Simulation summary

We ran DFT-HSE06 on a neutral Sb monovacancy (VSb) (site 2 of 2) in Al₄PAsSb₂ in P3m1 (32 atoms per supercell) (remark: doubtful) and found that its net spin moment of the cell is 0.500 μB and its largest spin moment on one atom is 0.041 μB.
When Mn substituting for Sn (MnSn) in stannite-type Cu₂HgSnTe₄ (on 1 of 4 sublattice sites) is calculated with N12, the net spin moment of the cell is 2.999 μB and the largest spin moment on one atom is 3.288 μB.